{"formula": "C substituting for Si close to the interface between SiO2 and 4H-SiC(1-100)", "case": "1.3 Å into the 4H-SiC from interface 2, at a site bonded to 3 C + 1 O", "xc": "HSE", "remark": "one site in one model; one charge is only metastable; this method missed its lab check; includes rebonding", "vertical level above valence band of 4H-SiC (charge -1 to 0) [eV]": 2.48, "relaxation energy after the vertical transition (charge -1 to 0) [eV]": 1.57, "mass-weighted displacement ΔQ between the charge states (0/-1) [amu^½ Å]": 3.2}